Simulation summary

BaAl2As2 (P63/mmc) by LDA -> formation energy -0.67 eV per atom
CaPb2S3 (C2/m) by r2SCAN+rVV10 -> magnetic moment 0.00 μB per atom
FeCo3Ga4 (P4/mmm) by r²SCAN -> density 8.88 g/cm³, energy above competing phases 81 meV/atom, cohesive energy 3.91 eV/atom, states at Fermi level 0.24 per eV per atom
BC35N2 (Cm) by r2SCAN+rVV10 -> exfoliation energy 42.9 meV/Å², exfoliation energy without the dispersion term 26.6 meV/Å²
W4Ga2C3 (P-6m2) by r²SCAN -> density 13.51 g/cm³, cohesive energy 6.77 eV/atom, states at Fermi level 0.237 per eV per atom
Th2N (R-3m) by r²SCAN (remark: the magnetic order is undecided) -> largest atomic moment 0.08 μB, magnetisation 0.12 T, size of the spin polarisation at Fermi level 20 %
(COS)(CO2)7 (P1) by r2SCAN+rVV10 -> density 1.74 g/cm³, energy above competing phases 30 meV/atom, cohesive energy 5.75 eV/atom
Ba2ZnGa2N4 (P21/c) by r²SCAN -> density 6.07 g/cm³, energy above competing phases 111 meV/atom, cohesive energy 3.90 eV/atom
PbGaF7 (P21) by r²SCAN -> magnetic moment 0.00 μB per atom
La3Al2O7 (I4/mmm) by r²SCAN -> magnetic moment 0.00 μB per atom
W9TeO30 (Pmma) by a learned potential, harmonic, on a structure that the potential relaxed and DFT didn't -> lowest optical phonon at Γ (negative if imaginary) by a learned potential -257 cm⁻¹, highest phonon at Γ without the LO shift by a learned potential 1099 cm⁻¹, lowest phonon among the waves that double the cell (negative if imaginary) by a learned potential -257 cm⁻¹, most imaginary phonon (negative, or 0 if there is none) by a learned potential -257 cm⁻¹, top of the phonon spectrum by a learned potential 1100 cm⁻¹
CaIr2Al2 (I4/mmm), (100) surface plane by r²SCAN -> surface energy 1.49 J/m²